First-principles data

Within DFT-HSE06, an aluminum dopant on a hafnium site complexed with a lanthanum dopant on a hafnium site in monoclinic hafnium oxide (charge -1, spin 1/2, about C1 symmetry, nucleus: O with 1 O at 2.11 Å and 3 Hf at 2.12 to 2.15 Å, 2.11 Å from the atom with the most spin) (remark: this charge is never the stable one) is found to have an isotropic ¹⁷O hyperfine coupling a of -76.2 MHz, an axial ¹⁷O hyperfine coupling b (A∥ = a + 2b) of -79.5 MHz, a quadrupole coupling eQVzz/h of ¹⁷O of -6.61 MHz, a field-gradient asymmetry η of 0.22, a net spin on the atom (in its Voronoi cell) of 0.480 electrons and a net s spin on the atom (in its PAW sphere) of 0.012 electrons.
Within DFT-HSE06, a gallium dopant on a zirconium site complexed with a silicon dopant on a zirconium site in monoclinic zirconia [P2_1/c, #14] (charge 0, spin 1/2, about C1 symmetry, nucleus: O with 4 Zr at 2.15 to 2.36 Å, 2.51 Å from the atom with the most spin) (remark: a lower, rearranged state exists) is found to have an isotropic ¹⁷O hyperfine coupling a of -12.9 MHz, an axial ¹⁷O hyperfine coupling b (A∥ = a + 2b) of -6.37 MHz, a quadrupole coupling eQVzz/h of ¹⁷O of -0.84 MHz, a field-gradient asymmetry η of 0.30, a net spin on the atom (in its Voronoi cell) of 0.035 electrons and a net s spin on the atom (in its PAW sphere) of 0.002 electrons.
Within DD-PBE0 on HSE06 geometries, F on O's site next to a vacancy of O in theta-Al2O3 [C2/m] (charge 0, spin 1/2, on the O site with 3 Al at a mean 1.83 Å and the O site with 3 Al at a mean 1.79 Å, about C1 symmetry, nucleus: O with 4 Al at 1.79 to 2.04 Å, 3.06 Å from the atom with the most spin) is found to have an isotropic ¹⁷O hyperfine coupling a of -62.6 MHz, an axial ¹⁷O hyperfine coupling b (A∥ = a + 2b) of -6.16 MHz, a quadrupole coupling eQVzz/h of ¹⁷O of -1.30 MHz and a net spin on the atom (in its Voronoi cell) of 0.054 electrons.